compound, symmetry, case, method, remark, result, experimental value
MnSi, P63/mmc, -, GGA-PBE, -, density of states within about 0.2 eV of the Fermi energy 0.794 states/eV per atom; mean carrier speed at the Fermi energy 3.425 10⁵ m/s; spin polarization near the Fermi level -27.68 %; largest atomic spin magnetic moment 2.574 μB; ΔE relative to P213 723.4 meV atom⁻¹, "MnSi (B20, P213): ordered moment = 0.4 μB (for Mn, approximate, low-temperature helical phase)"
Sn2Si3CGe4, Imm2, +1% biaxial strain in the (001) plane, SCAN, -, density of states within about 0.2 eV of the Fermi energy 0.097 states/eV per atom, -
AgNi2Al, F-43m, -, optB88-vdW, -, density of states within about 0.2 eV of the Fermi energy 0.574 states/eV per atom; mean carrier speed at the Fermi energy 5.713 10⁵ m/s, -
TiZrTe4, P2/m, -, GGA-PBE, -, density of states within about 0.2 eV of the Fermi energy 0.364 states/eV per atom, -
PbSiGe2, P-4m2, on the lattice of SnSiGe2, WC, doubtful, density of states within about 0.2 eV of the Fermi energy 0.090 states/eV per atom, -
TaMoCo6, P-6m2, -0.75% biaxial strain in the (0001) plane, revPBE, -, density of states within about 0.2 eV of the Fermi energy 0.976 states/eV per atom, -
WMoN, I41md, +1% uniaxial strain along [110], GGA-PBE, -, density of states within about 0.2 eV of the Fermi energy 0.614 states/eV per atom; strain energy per atom 1.438 meV atom⁻¹; uniaxial stress σ (positive in tension) 3.896 GPa, -
Li2AuGa, F-43m, at 10 GPa, r2SCAN meta-GGA, -, density of states within about 0.2 eV of the Fermi energy 0.259 states/eV per atom; mean carrier speed at the Fermi energy 11.46 10⁵ m/s, -
CaZn2Sb2, P-3m1, at 1 GPa, GGA-PBE, -, density of states within about 0.2 eV of the Fermi energy 0.041 states/eV per atom, -
MoHg7, Fm-3m, -, GGA-PBEsol, doubtful, density of states within about 0.2 eV of the Fermi energy 0.281 states/eV per atom, -
IrAgCd4In2, R3m, -, WC, -, density of states within about 0.2 eV of the Fermi energy 0.360 states/eV per atom, -
Ta2MoCN2, Amm2, +1.2% shear strain between [001] and [100], r2SCAN meta-GGA, -, density of states within about 0.2 eV of the Fermi energy 0.166 states/eV per atom; strain energy per atom 0.916 meV atom⁻¹; shear component of the stress tensor 2.138 GPa, -
Co2InBi, P21, at 4 GPa, GGA-PBEsol, doubtful, density of states within about 0.2 eV of the Fermi energy 0.696 states/eV per atom, -
IrSTe, Cm, -, r2SCAN meta-GGA, -, density of states within about 0.2 eV of the Fermi energy 0.239 states/eV per atom, -
Cu2TlTe2, I4/mmm, -, GGA-PBE, -, density of states within about 0.2 eV of the Fermi energy 0.349 states/eV per atom, -
Fe2CoPd, Cmmm, -, GGA-PBEsol, -, density of states within about 0.2 eV of the Fermi energy 0.736 states/eV per atom; spin polarization near the Fermi level -55.34 %; largest atomic spin magnetic moment 2.787 μB, -
B2 AlRu, Pm-3m, -, rSCAN, -, density of states within about 0.2 eV of the Fermi energy 0.764 states/eV per atom; mean carrier speed at the Fermi energy 5.758 10⁵ m/s, -
FeCoAl2As2, R-3m, -2% biaxial strain in the (11-20) plane, GGA-PBE, -, density of states within about 0.2 eV of the Fermi energy 0.642 states/eV per atom; spin polarization near the Fermi level -24.03 %; largest atomic spin magnetic moment 0.297 μB; strain energy per atom 8.450 meV atom⁻¹; direction-averaged in-plane stress σ_ip (positive for tension) -4.476 GPa, -
Pd2SnGe, Pmn21, "-3% uniaxial strain along [100], other dimensions held", rVV10, -, density of states within about 0.2 eV of the Fermi energy 0.270 states/eV per atom; strain energy per atom 6.546 meV atom⁻¹; uniaxial stress σ (positive in tension) -3.637 GPa, -
ZrSi3C2Ge2, R3m, -, DFT-LDA, -, density of states within about 0.2 eV of the Fermi energy 0.377 states/eV per atom, -
GeSi4C4Sn, P3m1, -, GGA-PBE, -, density of states within about 0.2 eV of the Fermi energy 0.138 states/eV per atom, -
Ba2BiNbO6, P4/mmm, on the lattice of Sr2BiNbO6, GGA-PBE, -, density of states within about 0.2 eV of the Fermi energy 0.131 states/eV per atom, -
TbRhSi3, I4mm, -0.75% biaxial strain in the (001) plane, GGA-PBE, -, density of states within about 0.2 eV of the Fermi energy 1.051 states/eV per atom; spin polarization near the Fermi level -73.29 %; largest atomic spin magnetic moment 5.680 μB; strain energy per atom 1.231 meV atom⁻¹; direction-averaged in-plane stress σ_ip (positive for tension) -1.438 GPa, -
NbAlC2, P3m1, -, GGA-PBE, -, density of states within about 0.2 eV of the Fermi energy 0.158 states/eV per atom; mean carrier speed at the Fermi energy 4.152 10⁵ m/s; intraband plasma frequency ω_p (E ∥ ab) 2.359 eV; ω_p ∥ c 2.190 eV; direction-averaged resistivity scaling figure of merit (ρ_0λ) 39.86 10⁻¹⁶ Ω m²; basal-plane resistivity scaling figure of merit (ρ_0λ) 36.34 10⁻¹⁶ Ω m², -
Sn, Pm-3m, -, r2SCAN meta-GGA, doubtful, density of states within about 0.2 eV of the Fermi energy 0.550 states/eV per atom; mean carrier speed at the Fermi energy 13.61 10⁵ m/s, -
Ca2CoAg, P4/mmm, "+2% biaxial strain in the (001) plane, other dimensions held", revPBE, -, density of states within about 0.2 eV of the Fermi energy 1.183 states/eV per atom; mean carrier speed at the Fermi energy 2.191 10⁵ m/s; spin polarization near the Fermi level -67.98 %; largest atomic spin magnetic moment 1.351 μB; strain energy per atom 5.893 meV atom⁻¹; direction-averaged in-plane stress σ_ip (positive for tension) 1.646 GPa, -
ZrSnSe4, -, two-dimensional crystal, GGA-PBE, -, density of states within about 0.2 eV of the Fermi energy 0.197 states/eV per atom, -
HfW2CrN2, P4mm, -, DFT-LDA, -, density of states within about 0.2 eV of the Fermi energy 0.346 states/eV per atom, -
Ga5AsSb4, P4/mmm, on the lattice of In5AsSb4, DFT-LDA, -, density of states within about 0.2 eV of the Fermi energy 0.492 states/eV per atom, -
Al3Ni2, P4/mmm, on the lattice of Fe3Ni2, GGA-PBE, doubtful, density of states within about 0.2 eV of the Fermi energy 0.384 states/eV per atom, -
PdSi, P213, -, DFT-LDA, -, density of states within about 0.2 eV of the Fermi energy 0.324 states/eV per atom, -
TaN, P-62m, "+3% biaxial strain in the (0001) plane, other dimensions held", rev-vdW-DF2, "doubtful: the k-mesh, or the interpolation on it, may be too coarse", density of states within about 0.2 eV of the Fermi energy 0.102 states/eV per atom, -